Q: What does HSE06-D3//r2SCAN+rVV10 give for SiH3Cl adsorbed on clean Ge(100)-(2×2), primitive cell, buckled dimers (adsorbed without dissociation, 0.78/nm²) (remark: the same calculation in r2SCAN+rVV10 missed its lab check; at best metastable, as a reacted form is lower in r2SCAN+rVV10)?
A: The adsorption energy (negative if bound) is -0.57 eV.

Q: What does RPA+rSE@PBEsol//r2SCAN+rVV10 give for the CF2/anatase TiO2(101) adsorption system with a bare substrate (adsorbed without dissociation, 0.86/nm²) (remark: not checked against measurements; at best metastable, as a reacted form is lower in r2SCAN+rVV10)?
A: The adsorption energy (negative if bound) is -1.09 eV.

Task: estimate the HSE06-D3//r2SCAN+rVV10 result for Zr(NMe2)4 adsorbed on fluorinated wurtzite ZnO(10-10), with 11.9 F per nm² (adsorbed without dissociation, 0.50/nm²) (remark: not checked against measurements; the surface is metastable, as it has a lower form; a bond of the surface opens).
Answer: adsorption energy (negative if bound) -2.79 eV

Task: estimate the ωB97M-V//r2SCAN+rVV10 result for amorphous Al2O3 with 7.2 F per nm², with adsorbed CO (adsorbed without dissociation, 0.90/nm²) (remark: not checked against measurements; one small patch, and a learned potential made the glass; the surface is metastable, as it has a lower form).
Answer: adsorption energy (negative if bound) -0.54 eV

Q: What does HSE06-D3//r2SCAN+rVV10 give for Si(nPr)Cl3 adsorbed on α-cristobalite SiO2(101) with 2.4 OSiMe3 and 2.4 OH per nm² (adsorbed without dissociation, 0.61/nm²) (remark: not checked against measurements; one of several forms of this termination)?
A: The adsorption energy (negative if bound) is -0.64 eV.

Task: estimate the rev-vdW-DF2//r2SCAN+rVV10 result for atomic H adsorbed on fluorinated bixbyite Y2O3(111), with 3.1 bridging F per nm² (0.52 adsorbates per nm²) (remark: not checked against measurements).
Answer: adsorption energy (negative if bound) -1.30 eV and adsorption energy (against half a free H2 molecule) 1.13 eV

Task: estimate the rev-vdW-DF2//r2SCAN+rVV10 result for clean amorphous InGaZnO4 with adsorbed N2O (adsorbed without dissociation, 0.86/nm²) (remark: not checked against measurements; one small patch, and a learned potential made the glass).
Answer: adsorption energy (negative if bound) -0.48 eV

Q: What does RPBE//rev-vdW-DF2 give for Zn(C2H5)Cl/Ir(111) (remark: the same calculation in rev-vdW-DF2 missed its lab check; a bond is so stretched that an adsorbate may be little more than its pieces; some starts fell apart, so it may be short-lived)?
A: The adsorption energy (negative if bound) is -0.55 eV and the formation energy (against Zn(s), CH4(g), HCl(g) and H2(g)) is 0.59 eV.

Task: estimate the RPBE-D3//r2SCAN+rVV10 result for CO2 adsorbed on bare Si(100), with buckled dimers (p(2×2)) (coverage 0.85 per nm², intact) (remark: the same calculation in r2SCAN+rVV10 missed its lab check).
Answer: adsorption energy (negative if bound) -0.69 eV

Q: What does r2SCAN+rVV10 give for MeSO3H adsorbed on bare θ-TaN(0001), ending in Ta (adsorbed without dissociation, 1.12/nm²) (remark: this method missed its lab check; the surface is metastable, as it has a lower form; at best metastable, as a reacted form is lower in r2SCAN+rVV10)?
A: The adsorption energy (negative if bound) is -1.35 eV.

Q: What does rev-vdW-DF2 give for SiO on Si-terminated RhSi(011) (MnP prototype, axes b < a < c) (remark: this method missed its lab check)?
A: The adsorption energy (negative if bound) is -2.99 eV and the formation energy (against H2O(g), SiH4(g) and H2(g)) is -1.68 eV.

Task: estimate the RPBE-D3//r2SCAN+rVV10 result for imidazole adsorbed on β-Si3N4(0001) with 6.0 NH2 and 6.0 NH per nm² (adsorbed without dissociation, 0.67/nm²) (remark: not checked against measurements).
Answer: adsorption energy (negative if bound) -0.61 eV